Simulation summary

As2Se3 with an amorphous structure, reaction As-As + H2O → As-OH + H-As of one molecule with one As-As bond, at one 2.55 Å bond picked as typical, with the attacked As bonded to 2 Se and 1 As, and the leaving As to 2 Se and 1 As at angles of 101° and 103° to the bond, with the molecule beside it, before it reacts by r²SCAN+rVV10 (remark: a learned potential made the glass) -> Bader effective charge of the As being attacked 0.38 e, leaving As Bader charge 0.31 e, partial charge (Bader) on the molecule's O -1.27 e, transferred-H Bader charge 0.62 e